Calculations on the (11-20) facet of Y2CuAl3 (#156) (6.6 Å thick layer) with r2SCAN meta-GGA yield a mean nearest-neighbour distance of 2.720 angstrom, a slab thickness d between the centres of the outermost atoms of 4.768 angstrom and a shortest interatomic distance d_min of 2.448 angstrom.
With HSE06 hybrid DFT, we obtain for a neutral C vacancy (site 1 of 3) in Ge2SiC (Pm) (24-atom cell, from the pure elements) (remark: doubtful: it includes the strain energy of another functional's geometry) an E_f of 0.3 eV.